{"compound": "β-Si3N4 (0001) with surface densities of 6.0 nm⁻² for OH and 6.0 nm⁻² for NH", "system": "Cl atom (bonded to Zr; accepting 2 H bonds from O; one of 4 alike) of intact adsorbed ZrCl4, adsorption density 0.67 nm⁻²", "method": "PBEsol ΔSCF on r²SCAN+rVV10 geometries", "remark": "not checked against measurements; the surface is metastable, as it has a lower form; a bond of the surface opens", "chemical shift ΔEb of the chlorine 2p3/2 binding energy relative to chlorine bonded to zirconium in ZrCl4 vapour [eV]": -1.65}